DFT results

- Se4TaV (space group C2/m, No. 12): r²SCAN+rVV10 log-log slope of magnetic moment versus volume 0.41, bulk modulus of elasticity 32.2 GPa
- C8H9Cl2NO4 (space group P-1, No. 2): r²SCAN+rVV10 N 2p PDOS per atom integrated over occupied states 3.9, VBM-referenced center of mass of the occupied N 2p partial DOS -7.60 eV, Cl 3p PDOS per atom integrated over occupied states 5.0, VBM-referenced center of mass of the occupied Cl 3p partial DOS -3.56 eV
- As2La6Pt (space group P-62m, No. 189): r²SCAN+rVV10 average volume per atom 28.3 A^3/atom
- Ag5AsCl2Se4 (space group Amm2, No. 38): r²SCAN+rVV10 VBM-referenced center of mass of the occupied Se 4p partial DOS -2.88 eV, Cl 3p PDOS per atom integrated over occupied states 5.6, VBM-referenced center of mass of the occupied Cl 3p partial DOS -3.36 eV